Simulation summary

- Cd4HgS5 (space group I-4m2): PET-OMAD-S (machine-learned potential) c44 24.43 GPa, Poisson's ratio (Hill) 0.376, isotropic aggregate VP 3.879 km s⁻¹, shear sound speed (polycrystalline) 1.729 km s⁻¹, Debye temperature (elastic) 199.0 K
- Ti4NbC2N3 (space group R3m): SevenNet-0 (machine-learned potential) c44 175.9 GPa, Poisson's ratio (Hill) 0.291
- tetragonal HfGe2TiO8 (space group I-4): MACE-MPA-0+D3(BJ) (machine-learned potential) c44 57.89 GPa
- hexagonal CuBaO3 (space group P6_3/mmc): SevenNet-0 (machine-learned potential) c44 5.73 GPa, largest normal-mode wavenumber at the simulation cell's Brillouin-zone center 554.0 cm⁻¹, Poisson's ratio (Hill) 0.385
- MoSiC2 (space group P3m1): SevenNet-0 (machine-learned potential) c44 29.79 GPa, Poisson's ratio (Hill) 0.384
- Li2NbBiO6 (space group R-3): SevenNet-l3i5 (machine-learned potential) c44 72.90 GPa, Poisson's ratio (Hill) 0.273, isotropic aggregate VP 5.958 km s⁻¹, shear sound speed (polycrystalline) 3.329 km s⁻¹, Debye temperature (elastic) 485.5 K
- rhombohedral Al5Ni2 (space group R-3m): PET-OMat-S (machine-learned potential) c44 49.31 GPa, Poisson's ratio (Hill) 0.316, isotropic aggregate VP 6.361 km s⁻¹, shear sound speed (polycrystalline) 3.297 km s⁻¹, Debye temperature (elastic) 454.0 K
- tetragonal AlNiCoFe (space group P4mm): PET-OMat-S (machine-learned potential) c44 112.0 GPa, Poisson's ratio (Hill) 0.339